Q: What does HSE06-D3(BJ)//r²SCAN+rVV10 give for the etch step *HfF4 + *O + HF(g) + HF(g) → *HfF4-F + *O-H + HF(g) (HF splitting its H-F bond over HfF4 and O, with a second HF as the proton's relay) on fluorinated ($\bar{1}$11) surface of monoclinic HfO$_{2}$ with 18.3 F atoms per nm² (initial first coordination shell of one Hf: O at 1.96, 1.98, 2.22 Å and F at 2.01, 2.05, 2.14, 2.34 Å, in-plane cell area 1.31 nm²) (remark: not checked against measurements; the surface is metastable, as it has a lower form)?
A: The activation barrier (from the adsorbed state) is 1.41 eV and the transition-state energy (relative to the separated reactants) is 0.27 eV.

Task: estimate the rev-vdW-DF2//r²SCAN+rVV10 result for the etch step (*N)2(*NH)SiF + HF(g) + H2O(g) → (*N)2SiF2···*NH2 + H2O(g) (HF adding across the Si-N back bond (to *NH), with H2O as the proton's relay; biaxially strained by -4%) on (0001) surface of β-Si$_{3}$N$_{4}$ terminated by NH$_{2}$ (6.0 nm⁻²) and NH (6.0 nm⁻²) (A$_{cell}$ = 1.38 nm²) (remark: r2SCAN+rVV10 missed its lab check on barriers; other bonds change too).
Answer: activation barrier (from the adsorbed state) 1.44 eV, transition-state energy (relative to the separated reactants) 0.10 eV, reverse barrier (from an intermediate) 0.78 eV and overall barrier (largest rise from any state to a later one, desorption included) 1.64 eV

Task: estimate the r²SCAN+rVV10 result for the ligand transfer F* + Ga(NMe2)3 → NMe2* + GaF(NMe2)2, which hands NMe2 to a top Al atom (originally bonded to 5 F) on five-coordinate site of α-AlF$_{3}$(01$\bar{1}$2) (1.92 nm² slab cell) (remark: this method missed its lab check on barriers; a higher saddle may lie on the way; a lower path may exist; the saddle may be that of another motion).
Answer: activation barrier (from the adsorbed state) 1.79 eV, transition-state energy (relative to the separated reactants) -1.72 eV and reverse barrier (from the adsorbed products) 0.96 eV

Q: What does RPBE//r²SCAN+rVV10 give for the etch step (*Si)GeCl3 + *Si-Cl → *Si-*Si + GeCl4(g), where the two that stay were already bonded before the step (GeCl4 leaving, with a neighbour's Cl; once the site has reacted with 2 HCl) on (2×1)-reconstructed Si$_{0.5}$Ge$_{0.5}$(100) surface with each dimer atom terminated by one chlorine atom (scission of the 2.45 Å bond at the Ge with starting bonds Ge-Cl 2.15, 2.16, 2.16 Å and Ge-Si 2.45 Å, in-plane cell area 1.22 nm²) (remark: r2SCAN+rVV10 missed its lab check on barriers; a higher saddle may lie on the way; includes the strain of a crowded layer; one random arrangement of the alloy; the saddle covers only part of the step)?
A: The activation barrier is 0.16 eV and the overall barrier (largest rise from any state to a later one, desorption included) is 0.16 eV.

Q: What does rev-vdW-DF2//r²SCAN+rVV10 give for the etch step (*O)SiF3 + HF(g) + NH3(g) → *OH + NH3(g) + SiF4(g) (HF breaking the last Si-O back bond, with NH3 as the proton's relay; once the site has reacted with 2 HF) on (101) face of low cristobalite (SiO$_{2}$) bearing 4.9 F atoms per nm² (A$_{cell}$ = 1.63 nm²) (remark: r2SCAN+rVV10 missed its lab check on barriers; a barrierless path may exist; a higher saddle may lie on the way; the saddle covers only a later part of the step)?
A: The activation barrier (from the start of the path) is 0.39 eV, the transition-state energy (relative to the separated reactants) is -1.23 eV and the overall barrier (largest rise from any state to a later one, desorption included) is 1.43 eV.

Task: estimate the rev-vdW-DF2//r²SCAN+rVV10 result for the reaction SiH2(g) + NH2* → NH(SiH3)* (insertion in a surface bond) at a surface In atom on otherwise H-covered InN(0001) (H on three top atoms in four, a neighbouring In bears H, 1.30 nm² cell) (remark: not checked against measurements; a higher saddle may lie on the way; the surface rearranged as it relaxed).
Answer: activation barrier (from the adsorbed state) 3.15 eV and reverse barrier 2.39 eV

Q: What does ωB97M-V//r²SCAN+rVV10 give for the reaction Ge-H* + SiCl4 → Ge-Cl* + SiHCl3 (ligand's swap with surface hydrogen) on Ge(100)-(2×1), with one H on each dimer atom (1.28 nm² cell) (remark: not checked against measurements)?
A: The activation barrier (from the adsorbed state) is 1.68 eV, the transition-state energy (relative to the separated reactants) is 1.23 eV, the reverse barrier (from the adsorbed products) is 1.52 eV and the overall barrier (largest rise from any state to a later one, desorption included) is 1.68 eV.

Q: What does r²SCAN+rVV10 give for the reaction C2H5* → H* + C2H4(g) (β-hydride elimination; the group's β H atom goes to the As atom that bore the alkyl) at the two atoms of one dimer (As-C2H5 and bare As) on otherwise clean AlAs(001)-c(4×4)β (site: central dimer of a block, cell area: 1.28 nm²) (remark: not checked against measurements; other bonds change too; the surface rearranged as it relaxed)?
A: The activation barrier (from the start of the path) is 1.87 eV and the reverse barrier (from the adsorbed products) is 0.55 eV.

Task: estimate the RPBE//r²SCAN+rVV10 result for the etch step CF4(g) → CF3 (on 3 Ti) + F (on 3 Ti) (CF4 breaking its C-F bond) on bare Ti-terminated TiN(111) (0.93 nm² slab cell) (remark: not checked against measurements; its electronic state is in doubt; r2SCAN+rVV10's magnetism here may be an artefact).
Answer: activation barrier (from the adsorbed state) 0.92 eV, reverse barrier 3.68 eV and overall barrier (largest rise from any state to a later one) 1.00 eV

Q: What does r²SCAN+rVV10 give for the etch step H2O2(g) → H2O (near the surface, with no covalent bond to it) + O (on the site's neighbour Si and a further Si), with the surface's Si-Si and P-Si parted (the first reaction of H2O2 near the Si-Si back bond of (*Si)2(*SiH)SiH; doped with P; P in place of a subsurface Si, two bonds from the site) on dimerized Si(100)-(2×1) with one terminal Si-H bond per dimer atom (A$_{cell}$ = 1.18 nm²) (remark: this method missed its lab check on barriers; a state is metallic, and so sensitive to the k-mesh; another bond may react more easily; for very heavy doping, and the dopant's effect is uncertain by about 0.1 eV)?
A: The activation barrier (from the adsorbed state) is 0.26 eV, the transition-state energy (relative to the separated reactants) is -0.07 eV, the reverse barrier is 3.85 eV and the overall barrier (largest rise from any state to a later one) is 0.26 eV.

Q: What does r²SCAN+rVV10 give for the etch step *In + *AsH2 + HF(g) → *In-F + AsH3(g) (HF turning AsH2 into AsH3; once the site has reacted with 2 HF) on pristine InAs(110) (A$_{cell}$ = 1.57 nm²) (remark: not checked against measurements; a higher saddle may lie on the way; the saddle covers only a later part of the step)?
A: The activation barrier (from the adsorbed state) is 0.23 eV, the transition-state energy (relative to the separated reactants) is -0.43 eV and the overall barrier (largest rise from any state to a later one, desorption included) is 1.18 eV.

Q: What does rev-vdW-DF2//r²SCAN+rVV10 give for the ligand transfer F* + SiCl(CH3)3 → Cl* + SiF(CH3)3, which hands Cl to a top In atom (originally bonded to 6 F) on InF$_{3}$ surface with (01$\bar{1}$2) orientation (1.17 nm² slab cell) (remark: r2SCAN+rVV10 missed its lab check on barriers)?
A: The activation barrier (from the adsorbed state) is 0.26 eV, the transition-state energy (relative to the separated reactants) is -0.12 eV and the reverse barrier (from the adsorbed products) is 1.05 eV.

Task: estimate the HSE06-D3(BJ)//r²SCAN+rVV10 result for the reaction Cl(g) + H* → HCl(g) (abstraction by a radical) at a surface C atom on H-covered diamond (111) surface (in-plane supercell area 0.88 nm²) (remark: r2SCAN+rVV10 missed its lab check on barriers; its electronic state is in doubt; no saddle was found).
Answer: activation barrier (from the adsorbed state) 0.68 eV

Q: What does r²SCAN+rVV10 give for the reaction O-H* + O-TaCl4* → (O)2TaCl3* + HCl (later ligand exchange; following O-H* + TaCl5 → O-TaCl4* + HCl; the grafted Ta is bonded to one O and one OH of the surface) on amorphous InGaZnO4 with 6.9 OH per nm² (1.16 nm² cell) (remark: this method missed its lab check on barriers; a lower path may exist; one patch of a glass that a learned potential made)?
A: The activation barrier is 0.82 eV, the reverse barrier (from the adsorbed products) is 0.09 eV and the overall barrier (largest rise from any state to a later one, desorption included) is 0.95 eV.

Q: What does rev-vdW-DF2//r²SCAN+rVV10 give for the reaction Si-H* + InMe3 → Si-InMe2* + CH4 (ligand exchange on a hydrogen-ended surface) on 4H-SiC(0001) with a monolayer of H bonded atop the surface Si atoms, one per Si (A$_{cell}$ = 0.98 nm²) (remark: not checked against measurements; on the hexagonally stacked one of this polytype's two terraces)?
A: The activation barrier (from the adsorbed state) is 1.61 eV, the transition-state energy (relative to the separated reactants) is 1.21 eV, the reverse barrier (from the adsorbed products) is 2.26 eV and the overall barrier (largest rise from any state to a later one, desorption included) is 1.61 eV.

Q: What does rev-vdW-DF2//r²SCAN+rVV10 give for the etch step (*C)2(*CH)CH + HF(g) → (*C)2CHF + *CH2 (HF breaking the C-C dimer bond) on diamond(100)-(2×1) with 1 H per dimer carbon (2 per dimer) (A$_{cell}$ = 1.01 nm²) (remark: r2SCAN+rVV10 missed its lab check on barriers)?
A: The activation barrier (from the adsorbed state) is 2.56 eV, the transition-state energy (relative to the separated reactants) is 2.43 eV and the reverse barrier is 0.91 eV.

Q: What does rev-vdW-DF2//r²SCAN+rVV10 give for the reaction AlMe3 → AlMe2* + Me* (dissociative adsorption) on uncovered Au(111) surface (in-plane supercell area 1.16 nm²) (remark: r2SCAN+rVV10 missed its lab check on barriers)?
A: The activation barrier (from the adsorbed state) is 0.05 eV, the transition-state energy (relative to the separated reactants) is -0.67 eV, the reverse barrier is 0.17 eV and the overall barrier (largest rise from any state to a later one) is 0.05 eV.

Task: estimate the rev-vdW-DF2//r²SCAN+rVV10 result for the etch step (*N)(*O)2Si(NH2) + HF(g) → (*N)(*O)2SiF + NH3(g) (HF replacing NH2, with a neighbouring group of the surface as the proton's relay) on amorphous Si2N2O with 1.7 NH2, 3.4 OH and 3.4 NH per nm² (at the Si that starts bonded to O at 1.63, O at 1.64, N at 1.71 and N at 1.72 Å, whose 1.71 Å bond breaks, 1.18 nm² cell) (remark: r2SCAN+rVV10 missed its lab check on barriers; its edge-sharing tetrahedra may be unusually reactive; one patch of a glass that a learned potential made; one site of one small amorphous model; the surface is metastable, as it has a lower form).
Answer: activation barrier (from the adsorbed state) 0.72 eV, transition-state energy (relative to the separated reactants) -0.22 eV and reverse barrier (from an intermediate) 0.95 eV

Task: estimate the HSE06-D3(BJ)//r²SCAN+rVV10 result for the reaction Si2H6(g) → SiH3* + SiH3* (dissociative adsorption; SiH3 goes to the N atom and SiH3 to the Al atom) at two bonded surface atoms (bare Al and bare N) on clean AlN(11$\bar{2}$0) surface (A$_{cell}$ = 1.07 nm²) (remark: r2SCAN+rVV10 missed its lab check on barriers; a higher saddle may lie on the way).
Answer: activation barrier (from the adsorbed state) 0.46 eV, transition-state energy (relative to the separated reactants) -1.56 eV and reverse barrier 1.00 eV

Q: What does rev-vdW-DF2//r²SCAN+rVV10 give for the reaction H* + H* → H2(g) (recombinative desorption) at two top atoms that face each other across a trough (Ga-H and As-H) on GaAs (110) surface, otherwise clean (in-plane supercell area 1.35 nm²) (remark: r2SCAN+rVV10 missed its lab check on barriers)?
A: The activation barrier is 0.54 eV and the reverse barrier (from the adsorbed products) is 0.92 eV.

Task: estimate the rev-vdW-DF2 on r²SCAN+rVV10 geometries result for the reaction Mg-O + NH3 → Mg-NH2 + H-O of one molecule with one Mg-O bond in a-MgSiO$_{3}$ (for cleavage of one typical Mg–O bond of length 2.19 Å, Mg center bound to 6 O, departing O bound to 1 Si and 3 Mg, angles at O of 90°, 90° and 99° to the bond) (remark: barely checked against measurements; a learned potential made the glass; other bonds change too; probably about 0.2 eV too low, to judge by coupled cluster on molecules; the search is unsure in glasses with a metal; includes the molecule's move from another atom, where it may react more easily; leaves out any barrier to the bond's final parting; a higher saddle may lie on the way).
Answer: activation barrier (from the molecule's lowest state beside the bond) 2.75 eV

Task: estimate the rev-vdW-DF2//r²SCAN+rVV10 result for the reaction OH* + EtOH → OEt* + H2O (surface group's replacement) on hydroxylated bixbyite In$_{2}$O$_{3}$(111) (3.4 bridging OH nm⁻²) (in-plane supercell area 1.78 nm²) (remark: not checked against measurements; the barrier may be largely the molecule's release from another site).
Answer: activation barrier (from the adsorbed state) 0.47 eV, transition-state energy (relative to the separated reactants) -0.63 eV, reverse barrier (largest rise from a minimum to a saddle) 0.24 eV and overall barrier (largest rise from any state to a later one, desorption included) 0.99 eV

Task: estimate the HSE06-D3(BJ)//r²SCAN+rVV10 result for the reaction O-H* + Si3H8 → O-SiH2(SiH3)* + SiH4 (first ligand exchange) on (0001) surface of α-Al$_{2}$O$_{3}$, hydroxylated with 15.3 bridging OH per nm² (A$_{cell}$ = 1.37 nm²) (remark: r2SCAN+rVV10 missed its lab check on barriers).
Answer: activation barrier (largest rise from a minimum to a saddle) 1.49 eV, transition-state energy (relative to the separated reactants) 0.79 eV, reverse barrier (largest rise from a minimum to a saddle) 0.73 eV and overall barrier (largest rise from any state to a later one, desorption included) 1.49 eV